Simulation summary

compound  space group  system  functional  result
CsBeCrSe3  Cmcm  at T = 600 K  r2SCAN+rVV10  median heat-carrier speed in the most thermally conductive direction 1.6 km/s; median relaxation time of heat-carrying phonons along the highest-κ direction 2.6 ps
HgZnS2  Pmc2_1  at T = 300 K  r2SCAN  median group velocity of heat-carrying phonons along the direction of lowest thermal conductivity 1.0 km/s; τ_median of heat carriers along the axis of smallest κ 13 ps